| compound | space group | case | functional | remark | result |
|---|---|---|---|---|---|
| InGaZnO4 | P2/m | vacancy of O next to a vacancy of O, with its cations ordered, on the O site with 3 In + 1 Zn neighbours at a mean 2.12 Å and the O site with 3 In + 1 Zn neighbours at a mean 2.12 Å, net spin 1 μB at charge +1 and 0 μB at charge 0, in a metastable form at charge 0 | hybrid DFT (HSE06) | one charge is never the lowest (negative U); from an extrapolated curve; such values missed their lab check | relaxation energy (charge 0, from the geometry of charge +1) 0.85 eV; Huang Rhys factor (charge 0, from the geometry of charge +1) 46 |
| polar orthorhombic hafnia | No. 29 | tantalum substituting for hafnium (Ta$_{Hf}$), net spin 0 μB at charge +1 and 1 μB at charge 0 | DD-r2SCAN | such values missed their lab check | relaxation energy (charge +1, from the geometry of charge 0) 0.98 eV; Huang Rhys factor (charge +1, from the geometry of charge 0) 18; effective phonon energy (charge +1, along the +1/0 configuration coordinate) 49 meV; relaxation energy (charge 0, from the geometry of charge +1) 0.95 eV; Huang Rhys factor (charge 0, from the geometry of charge +1) 18; effective phonon energy (charge 0, along the +1/0 configuration coordinate) 46 meV |
| wurtzite gallium nitride | - | tungsten interstitial defect (W$_{i}$), net spin 1 μB at charge +1 and 0 μB at charge 0 | DFT (r2SCAN) | the same atoms are lower as another defect; such values missed their lab check | relaxation energy (charge +1, from the geometry of charge 0) 0.52 eV; Huang Rhys factor (charge +1, from the geometry of charge 0) 18; effective phonon energy (charge +1, along the +1/0 configuration coordinate) 23 meV; relaxation energy (charge 0, from the geometry of charge +1) 0.53 eV; Huang Rhys factor (charge 0, from the geometry of charge +1) 18; effective phonon energy (charge 0, along the +1/0 configuration coordinate) 23 meV |
| 4H-silicon carbide | - | fluorine–vacancy complex (F$_{C}$–V$_{Si}$), on the hexagonal site of Si and the quasi-cubic site of C, net spin 2 μB at charge +1 and 1 μB at charge 0, in a metastable form at charge 0 | DFT (r2SCAN) | such values missed their lab check | relaxation energy (charge +1, from the geometry of charge 0) 0.32 eV; Huang Rhys factor (charge +1, from the geometry of charge 0) 4.9; effective phonon energy (charge +1, along the +1/0 configuration coordinate) 55 meV; relaxation energy (charge 0, from the geometry of charge +1) 0.32 eV; Huang Rhys factor (charge 0, from the geometry of charge +1) 4.6; effective phonon energy (charge 0, along the +1/0 configuration coordinate) 59 meV |
| monoclinic gallium(III) oxide | - | silver substituting for gallium (Ag$_{Ga}$), on the Ga site with 6 O neighbours at a mean 2.00 Å, net spin 1 μB at charge -1 and 0 μB at charge -2 | DD-r2SCAN | such values missed their lab check | relaxation energy (charge -1, from the geometry of charge -2) 1.35 eV; Huang Rhys factor (charge -1, from the geometry of charge -2) 41; effective phonon energy (charge -1, along the -1/-2 configuration coordinate) 28 meV; relaxation energy (charge -2, from the geometry of charge -1) 1.35 eV; Huang Rhys factor (charge -2, from the geometry of charge -1) 45; effective phonon energy (charge -2, along the -1/-2 configuration coordinate) 25 meV |
| beta-Si3N4 | P63/m | Bi on Si's site, net spin 1 μB at charge 0 and 0 μB at charge -1, in a metastable form at charge 0 | hybrid DFT (HSE06) | it has rearranged away from the named sites; one charge is never the lowest (negative U); such values missed their lab check | relaxation energy (charge 0, from the geometry of charge -1) 0.87 eV; Huang Rhys factor (charge 0, from the geometry of charge -1) 12; effective phonon energy (charge 0, along the 0/-1 configuration coordinate) 64 meV; relaxation energy (charge -1, from the geometry of charge 0) 0.95 eV; Huang Rhys factor (charge -1, from the geometry of charge 0) 12; effective phonon energy (charge -1, along the 0/-1 configuration coordinate) 72 meV |
| diamond cubic silicon | - | substitutional silver dopant (Ag$_{Si}$), net spin 1 μB at charge 0 and 2 μB at charge -1 | DFT (r2SCAN) | the spin is unsure; such values missed their lab check | relaxation energy (charge 0, from the geometry of charge -1) 0.06 eV; Huang Rhys factor (charge 0, from the geometry of charge -1) 3.3; effective phonon energy (charge 0, along the 0/-1 configuration coordinate) 17 meV; relaxation energy (charge -1, from the geometry of charge 0) 0.05 eV; Huang Rhys factor (charge -1, from the geometry of charge 0) 2.8; effective phonon energy (charge -1, along the 0/-1 configuration coordinate) 19 meV |
| alpha-quartz silica | - | hydrogen interstitial defect (H$_{i}$), net spin 0 μB at charge +1 and 1 μB at charge 0 | HISS | one charge is never the lowest (negative U); from an extrapolated curve; such values missed their lab check | relaxation energy (charge 0, from the geometry of charge +1) 4.12 eV |
| bixbyite indium(III) oxide | - | sulfur substituting for oxygen (S$_{O}$), net spin 0 μB at charge +4 and 1 μB at charge +3, in a metastable form at charge +4 | HISS | the same atoms are lower as another defect; a lower electronic state was found; one charge is never the lowest (negative U); such values missed their lab check | relaxation energy (charge +4, from the geometry of charge +3) 2.51 eV |
| α-aluminum oxide | - | native oxygen interstitial (O$_{i}$), net spin 1 μB at charge -1 and 0 μB at charge -2 | hybrid DFT (HSE06) | one charge is never the lowest (negative U); such values missed their lab check | relaxation energy (charge -1, from the geometry of charge -2) 2.69 eV; Huang Rhys factor (charge -1, from the geometry of charge -2) 54; effective phonon energy (charge -1, along the -1/-2 configuration coordinate) 45 meV; relaxation energy (charge -2, from the geometry of charge -1) 2.98 eV; Huang Rhys factor (charge -2, from the geometry of charge -1) 55; effective phonon energy (charge -2, along the -1/-2 configuration coordinate) 50 meV |
| B4 zinc oxide | - | silver substituting for zinc (Ag$_{Zn}$), net spin 2 μB at charge +1 and 1 μB at charge 0 | DFT (r2SCAN) | one charge would lose its carrier to a band; such values missed their lab check | relaxation energy (charge 0, from the geometry of charge +1) 0.27 eV |
| monoclinic zirconium dioxide | No. 14 | osmium substituting for zirconium (Os$_{Zr}$), net spin 0 μB at charge -2 and 1 μB at charge -3, in a metastable form at charge -2 | DD-r2SCAN | a lower electronic state was found; one charge is never the lowest (negative U); from an extrapolated curve; such values missed their lab check | relaxation energy (charge -3, from the geometry of charge -2) 3.06 eV |
| zinc-blende SiGe | - | hydrogen interstitial defect (H$_{i}$), an ordered alloy, net spin 0 μB at charge +1 and 1 μB at charge 0, in a metastable form at charge 0 | DD-r2SCAN | one charge is never the lowest (negative U); such values missed their lab check | relaxation energy (charge +1, from the geometry of charge 0) 0.07 eV; Huang Rhys factor (charge +1, from the geometry of charge 0) 2.9; effective phonon energy (charge +1, along the +1/0 configuration coordinate) 24 meV; relaxation energy (charge 0, from the geometry of charge +1) 0.06 eV; Huang Rhys factor (charge 0, from the geometry of charge +1) 2.8; effective phonon energy (charge 0, along the +1/0 configuration coordinate) 22 meV |
| wurtzite aluminum nitride | - | vacancy on the nitrogen sublattice (V$_{N}$), net spin 0 μB at charge +3 and 1 μB at charge +2 | hybrid DFT (HSE06) | such values missed their lab check | relaxation energy (charge +3, from the geometry of charge +2) 1.10 eV; Huang Rhys factor (charge +3, from the geometry of charge +2) 28; effective phonon energy (charge +3, along the +3/+2 configuration coordinate) 35 meV; relaxation energy (charge +2, from the geometry of charge +3) 1.24 eV; Huang Rhys factor (charge +2, from the geometry of charge +3) 29; effective phonon energy (charge +2, along the +3/+2 configuration coordinate) 39 meV |
| sinoite (disilicon dinitride oxide) | - | zinc substituting for silicon (Zn$_{Si}$), net spin 2 μB at charge 0 and 1 μB at charge -1, in a metastable form at charge -1 | DD-r2SCAN | such values missed their lab check | relaxation energy (charge 0, from the geometry of charge -1) 1.00 eV; Huang Rhys factor (charge 0, from the geometry of charge -1) 16; effective phonon energy (charge 0, along the 0/-1 configuration coordinate) 54 meV; relaxation energy (charge -1, from the geometry of charge 0) 1.09 eV; Huang Rhys factor (charge -1, from the geometry of charge 0) 16; effective phonon energy (charge -1, along the 0/-1 configuration coordinate) 60 meV |
| hexagonal lanthana | No. 164 | zirconium substituting for lanthanum (Zr$_{La}$), net spin 0 μB at charge +1 and 1 μB at charge 0, in a metastable form at charge +1 | HISS | such values missed their lab check | relaxation energy (charge +1, from the geometry of charge 0) 1.22 eV; Huang Rhys factor (charge +1, from the geometry of charge 0) 34; effective phonon energy (charge +1, along the +1/0 configuration coordinate) 31 meV; effective phonon energy (charge 0, along the +1/0 configuration coordinate) 29 meV |
| germanium-I | - | substitutional sulfur dopant (S$_{Ge}$), net spin 1 μB at charge +1 and 0 μB at charge 0 | DD-r2SCAN | it has rearranged away from the named sites; from an extrapolated curve; such values missed their lab check | relaxation energy (charge +1, from the geometry of charge 0) 0.59 eV |
| HfZrO$_{4}$ (HZO) | No. 7 | tungsten substituting for hafnium (W$_{Hf}$), net spin 0 μB at charge +2 and 1 μB at charge +1 | DFT (r2SCAN) | such values missed their lab check | relaxation energy (charge +2, from the geometry of charge +1) 0.87 eV; Huang Rhys factor (charge +2, from the geometry of charge +1) 18; effective phonon energy (charge +2, along the +2/+1 configuration coordinate) 41 meV; relaxation energy (charge +1, from the geometry of charge +2) 0.86 eV; Huang Rhys factor (charge +1, from the geometry of charge +2) 18; effective phonon energy (charge +1, along the +2/+1 configuration coordinate) 40 meV |